Computed values

| Compound | Symmetry | Method | Result |
|---|---|---|---|
| MnNbP2O6 | P1 | r²SCAN+U+rVV10 | crystal density 4.12 g/cm3; E_compound − E_competing phases 127 meV/atom; DOS at the Fermi level 0.06 per eV per atom |
| iron molybdenum oxide (Fe₂MoO₆) | Cmc2₁ | HSE06 | max. atomic moment 3.70 μB; magnetisation μ_0M 0.00 T; ferromagnetic stabilization energy relative to the lowest competing magnetic order -170 meV per magnetic atom |
| LaGeP2 | P-1 | r²SCAN+rVV10 | net magnetization 0.00 μ_B/atom |
| SSb₄Tl₂ | P3̄m1 | r²SCAN+rVV10 | G 13 GPa; E 34 GPa |